First-principles data

compound	space group	case	method	result
orthorhombic LiRh3	Imm2, No. 44	(010) face	the study of adsorption in HSE06 (starting from r2SCAN's structures)	ΔE_H* (HSE06) -1.142 eV
orthorhombic Nb2B3	Cmcm, No. 63	(131) face	the study of adsorption in HSE06 (starting from r2SCAN's structures)	ΔE_H* (HSE06) -0.645 eV; adsorption energy E_ads of CO calculated with the HSE06 hybrid functional -1.61 eV; ΔE_ads(H) − ΔE_ads(CO) (HSE06) 0.96 eV
orthorhombic Y2Ta3Ge4	Pnma, No. 62	(010) face	the study of adsorption in HSE06 (starting from r2SCAN's structures)	ΔE_H* (HSE06) -0.93 eV; adsorption energy E_ads of OH calculated with the HSE06 hybrid functional -1.752 eV; ΔE_ads(H) − ΔE_ads(OH) (HSE06) 0.82 eV
TaNb	Pm-3m	(110) surface	the study of adsorption in HSE06 (starting from r2SCAN's structures)	ΔE_H* (HSE06) -1.17 eV; adsorption energy E_ads of CH3 calculated with the HSE06 hybrid functional -0.28 eV; ΔE_ads(H) − ΔE_ads(CH3) (HSE06) -0.89 eV